Simulation summary

## tetragonal Sn3GaCu4Sr2 [P-4m2, tetragonal]
r²SCAN results
N(EF) including spin-orbit coupling: 0.41 per eV per atom

## PtCuZn [P3m1]
r²SCAN results
N(EF) including spin-orbit coupling: 0.25 per eV per atom
cohesive energy including spin-orbit coupling: 3.83 eV atom⁻¹

## Ni9GaSn2 [P4/mmm]
r²SCAN results
N(EF) including spin-orbit coupling: 0.49 per eV per atom

## tetragonal AgTe2Se3 [I4/mmm, tetragonal]
r2SCAN+rVV10 results
N(EF) including spin-orbit coupling: 0.45 per eV per atom

## RuPd2Pt [P4mm]
r²SCAN results
N(EF) including spin-orbit coupling: 1.12 per eV per atom

## tetragonal IrTi2Si2 [P4/mbm, tetragonal]
r²SCAN results
N(EF) including spin-orbit coupling: 0.54 per eV per atom
cohesive energy including spin-orbit coupling: 5.95 eV atom⁻¹

## tetragonal Ru2TcHf3 [P4/mmm, tetragonal]
r²SCAN results
N(EF) including spin-orbit coupling: 0.34 per eV per atom

## trigonal Sn4Co [P3_121, trigonal]
r²SCAN results
N(EF) including spin-orbit coupling: 0.35 per eV per atom